DFT results

Crystal & Case & Theory & Remark & Result \\
\hline
P on In's site near the interface of Al2O3 on In-terminated InP(001) & 0.9 Å into the InP from interface 1, the upper cation-terminated (001) face of InP against Al2O3, at a site bonded to 2 O + 2 P & HSE & one site in one model; includes a wider rearrangement of the stack; this method missed its lab check; includes rebonding & ΔQ = (Σ m$_i$ ΔR_i²)^½ between charge states +2 and 0 11.5 amu^½ Å \\
rutile stannic oxide & osmium substituting for tin (Os$_{Sn}$), spin state with total moment 1 μB for defect charge +3 and 0 μB for defect charge +2 & r²SCAN & one charge would lose its carrier to a band & ΔQ in the one-dimensional configuration coordinate diagram (+3/+2) 1.80 amu^½ Å; maximum displacement of any atom between the q = +3 and q = +2 geometries 0.07 Å \\